1. CoPtGeSi(100) surface [Pmn2_1, orthorhombic], 7.0 Å thick: DFT (PBE) (remark: doubtful: it includes the strain energy of another functional's geometry) E_surf 1.67 J m-2
2. Fe2Ni(100) surface [C2/m, monoclinic], 12.3 Å thick: DFT (r2SCAN) (remark: doubtful: it includes the strain energy of another functional's geometry) E_surf 2.16 J m-2
3. WTiN2(10-10) surface [P-3m1, trigonal], 9.9 Å thick: DFT (PBEsol) (remark: doubtful: it includes the strain energy of another functional's geometry) E_surf 1.53 J m-2
4. Pb2CGe(11-20) surface [R3m, rhombohedral], 4.1 Å thick: PET-MAD-S 1.6 (machine-learned potential) E_surf 0.51 J m-2
5. Heusler ZrCu2Al(110) surface [Fm-3m, cubic], 8.7 Å thick: DFT-LDA (remark: doubtful: it includes the strain energy of another functional's geometry) E_surf 2.26 J m-2
6. In3PAsSb [Imm2], (010) surface, 10.9 Å film: PET-OMAD-S (machine-learned potential) E_surf 0.50 J m-2
7. AuInSn(10-11) surface [R-3m, rhombohedral], 8.0 Å thick: DFT (PBE) (remark: doubtful: it includes the strain energy of another functional's geometry) E_surf 0.55 J m-2
8. TlAlPAs(11-20) surface [P3m1, trigonal], 10.3 Å thick: optB86b-vdW (remark: doubtful: it includes the strain energy of another functional's geometry) E_surf 0.49 J m-2
9. orthorhombic NaO4Cl(001) surface [Cmcm, orthorhombic], 10.7 Å thick: PET-OMat-S (machine-learned potential) E_surf 0.12 J m-2
10. PbWS4(001) surface [I4_1/a, tetragonal], 11.6 Å thick: DFT (PBEsol) E_surf 0.13 J m-2
11. Ta2O5 [Pmmn], (010) surface, 13.1 Å film: revPBE E_surf 0.56 J m-2
12. Ru [Fm-3m], (111) surface, 19.8 Å film: WC (remark: doubtful: it includes the strain energy of another functional's geometry) E_surf 2.65 J m-2
13. Hg2SSe [P3m1], (11-20) surface, 8.5 Å film: DFT-LDA (remark: doubtful: it includes the strain energy of another functional's geometry) E_surf 0.26 J m-2
14. wurtzite AlN [P63mc], (10-10) surface, 5.4 Å film: PBE+D3(BJ) (remark: doubtful: it includes the strain energy of another functional's geometry) E_surf 2.36 J m-2
15. HfZrNbN3(110) surface [I4mm, tetragonal], 8.9 Å thick: PET-OMat-S (machine-learned potential) E_surf 1.15 J m-2
16. Mg3Au(0001) surface [P6_3/mmc, hexagonal], 4.2 Å thick: DFT (PBE) (remark: doubtful: it includes the strain energy of another functional's geometry) E_surf 0.82 J m-2